DFT results

Hg$_5$S$_3$SeTe [No. 160]
functional: GGA-PBEsol
cell volume per atom: 27.9 Å³ per atom

ordered In$_{0.5}$Ga$_{0.5}$Se [No. 160], +4.5% uniaxial strain along [1-100]
functional: r²SCAN+D3(BJ)
cell volume per atom: 27.4 Å³ per atom